DFT results

compound & space group & method & volume per atom [Å³ per atom] \\
\hline
Na2BaMn(PO4)2 & P-3m1 & r2SCAN+U & 12.8 \\
tetragonal Ra2LaTaO6 & I4/m, No. 87 & hybrid DFT (HSE06) & 16.6 \\
Rb3AlF6 & Fm-3m & DFT (PBE) & 18.4 \\
tetragonal Ac2MgO4 & I4/mmm, No. 139 & hybrid DFT (HSE06) & 16.0 \\